Computed values

* hcp Pd (space group P63/mmc), (0001) surface, 6.8 Å film: PBEsol D(E) averaged from about 0.2 eV below to about 0.2 eV above EF 2.286 states/eV per atom
* Ga₄In₂La (space group Cmm2): PET-OMat-S (machine-learned potential) (remark: doubtful: the cell and its end members may not have kept one structure) ΔE_mix vs. P4/nbm LaIn₆ and P4/nbm LaGa₆ 38.06 meV atom⁻¹